vdW-DF-cx predicts that the (010) facet of CdNa6Ge2 [C2/m, No. 12] (slab thickness = 5.2 Å) (remark: doubtful) has a work function Φ of 1.65 eV.
rMS-RPBEl predicts that the (001) facet of MoTi2Ge6 [C222, No. 21] (slab thickness = 6.7 Å) (remark: doubtful: it includes the strain energy of another functional's geometry) has a surface formation energy of 1.57 J m-2.
HSE06 gives W substituting for V in Cd2InVAs4 [I-4] (1 in 4) an energy of substitution of 1.49 eV.
HISS predicts that a 2D slab of Ta2Te3 [C2/m, No. 12] (number of layers: 1) has a work function Φ of 4.97 eV.